Calculated properties

Sr2HfPtO6 [C2/m, monoclinic] | r2SCAN | shortest Pt–neighbor distance in the first coordination shell: 2.006 angstrom | d_max from Pt to its first coordination shell: 2.009 angstrom